N in an interstitial position in diamond (C) was studied in r²SCAN with HSE06 band edges, where its number of unpaired electrons in the +1 charge state equals 0.00, its number of unpaired electrons in the 0 charge state equals 1 and its number of unpaired electrons in the -1 charge state equals 0.00.
the (100) ordered MgSnAs1.5P0.5 surface [C2] (top layer half a layer of As, then MgSn) was studied in r²SCAN+rVV10, where its E − E_VBM of occupied surface states equals 0.27 eV, its empty surface state depth below EC equals 0.19 eV and its mean in-plane tensile surface stress equals 1.0 N/m.